r²SCAN predicts that Ga_Al substitutional defect at a 30° Shockley partial with Al core in cubic AlSb (F-43m, #216) (Burgers vector 1/6⟨112⟩, line along ⟨110⟩, glide plane (111), core structure: glide set, with its core atoms paired along the line, one defect per 17.5 Å of line) (remark: this method missed its lab check in Si) has an Eb to the dislocation (q = 0, Eb > 0 attractive) of 0.21 eV.
dielectric-dependent r2SCAN hybrid on r2SCAN geometries gives Ga-site Ni at a perfect 60° dislocation with Ga core in cubic GaAs (F-43m, #216) (Burgers vector 1/2⟨110⟩, line along ⟨110⟩, glide plane (111), core structure: glide set, with a 5/7 ring and a single period, one defect per 16.0 Å of line) (remark: the same calculation in r2SCAN missed its lab check in Si; includes the potential of a charged line, which depends on the cell) an Eb to the dislocation (q = -1, Eb > 0 attractive) of 0.57 eV.
r²SCAN gives O on Si's site at the perfect screw dislocation in Si (Fd-3m) (Burgers vector 1/2⟨110⟩, line along ⟨110⟩, core structure: glide set, reconstructed with a double period, one defect per 15.4 Å of line) (remark: this method missed its lab check) a defect–dislocation interaction energy, attraction counted as positive, Fermi energy 0.21 eV above the valence band edge of 2.38 eV and a defect–dislocation interaction energy, attraction counted as positive, Fermi energy 0.57 eV above the valence band edge of 2.36 eV.
HSE06 on r2SCAN geometries predicts that Mg_Al substitutional defect at a 90° Shockley partial with Al core in cubic AlAs (F-43m, #216) (Burgers vector 1/6⟨112⟩, line along ⟨110⟩, glide plane (111), core structure: glide set, with the double-period reconstruction, one defect per 16.1 Å of line) (remark: the same calculation in r2SCAN missed its lab check in Si; includes the potential of a charged line, which depends on the cell) has a defect–dislocation binding energy at midgap EF, q = +1 at the core and q = -1 in the bulk, positive for attraction of 0.82 eV and an Eb to the dislocation (q = -1, Eb > 0 attractive) of 0.14 eV.
dielectric-dependent r2SCAN hybrid on r2SCAN geometries predicts that F_i at the 30° Si-core Shockley partial in cubic SiC (F-43m, #216) (Burgers vector 1/6⟨112⟩, line along ⟨110⟩, glide plane (111), core structure: glide set, with its core atoms paired along the line, one defect per 12.3 Å of line) (remark: the same calculation in r2SCAN missed its lab check in Si) has an Eb to the dislocation (q = +1, Eb > 0 attractive) of 3.76 eV.
r²SCAN gives interstitial Ni at the In core of the 90° Shockley partial in InP (F-43m) (Burgers vector 1/6⟨112⟩, line along ⟨110⟩, glide plane (111), core structure: glide set, with the double-period reconstruction, one defect per 16.7 Å of line) (remark: this method missed its lab check in Si; the clean core has a lower form, which was corrected for) an Eb to the dislocation (q = 0, Eb > 0 attractive) of 0.62 eV.
HSE06 on r2SCAN geometries predicts that Li substituting for Zn at an undissociated screw dislocation in cubic ZnS (F-43m, #216) (Burgers vector 1/2⟨110⟩, line along ⟨110⟩, core structure: shuffle set, in the middle of a six-membered ring, one defect per 15.2 Å of line) (remark: the same calculation in r2SCAN missed its lab check in Si) has an Eb to the dislocation (q = -1, Eb > 0 attractive) of 0.44 eV.
HSE06 on r2SCAN geometries predicts that Ga-site Si at the 30° P-core Shockley partial in cubic GaP (F-43m, #216) (Burgers vector 1/6⟨112⟩, line along ⟨110⟩, glide plane (111), core structure: glide set, with its core atoms paired along the line, one defect per 15.4 Å of line) (remark: the same calculation in r2SCAN missed its lab check in Si; the core shifts or is rebuilt, so it depends on the defects' spacing; includes the potential of a charged line, which depends on the cell) has a defect–dislocation interaction energy, attraction counted as positive, Fermi energy 0.36 eV above the valence band edge of 0.09 eV and a defect–dislocation interaction energy, attraction counted as positive, Fermi energy 1.34 eV above the valence band edge of 0.71 eV.
HSE06 on r2SCAN geometries gives sodium interstitial at the 90° Shockley partial in cubic C (Fd-3m, #227) (Burgers vector 1/6⟨112⟩, line along ⟨110⟩, glide plane (111), core structure: glide set, with the double-period reconstruction, one defect per 10.1 Å of line) (remark: the same calculation in r2SCAN missed its lab check in Si) a defect–dislocation binding energy at midgap EF, q = 0 at the core and q = +1 in the bulk, positive for attraction of 7.25 eV, an Eb to the dislocation (q = +1, Eb > 0 attractive) of 7.09 eV, an Eb to the dislocation (q = 0, Eb > 0 attractive) of 8.46 eV and an Eb to the dislocation (q = -1, Eb > 0 attractive) of 9.10 eV.
r²SCAN predicts that Ti substituting for Ga at a mixed (a+c) threading dislocation in hexagonal GaN (P63mc, #186) (1/3⟨11-23⟩ dislocation on (1-100), line parallel to [0001], energetically preferred core among those found, defect–defect distance along the line 10.4 Å) (remark: this method missed its lab check in Si; may not be converged with the cell's size) has an Eb to the dislocation (q = +1, Eb > 0 attractive) of 0.93 eV.
r2SCAN on PBEsol geometries predicts that Nb substituting for Ta at a ⟨100⟩ edge dislocation in cubic Ta (Im-3m, #229) (slip vector ⟨100⟩ on (011), line sense along ⟨011⟩, one defect per 9.3 Å of dislocation length) (remark: this method missed its lab check) has a defect–dislocation interaction energy, with attraction counted as positive of 0.11 eV.
r²SCAN gives sodium interstitial at the 90° Shockley partial in cubic Ge (Fd-3m, #227) (Burgers vector 1/6⟨112⟩, line along ⟨110⟩, glide plane (111), core structure: glide set, with the double-period reconstruction, one defect per 16.1 Å of line) (remark: this method missed its lab check in Si) an Eb to the dislocation (q = +1, Eb > 0 attractive) of 1.04 eV.
RPBE on PBEsol geometries gives Mo on Ir's site at the 1/2⟨110⟩ 60° dislocation in Ir (Fm-3m) (Burgers vector 1/2⟨110⟩, line along ⟨110⟩, glide plane (111), one defect per 8.1 Å of line) (remark: the same calculation in r2SCAN missed its lab check in other metals) a defect–dislocation interaction energy, with attraction counted as positive of 0.37 eV.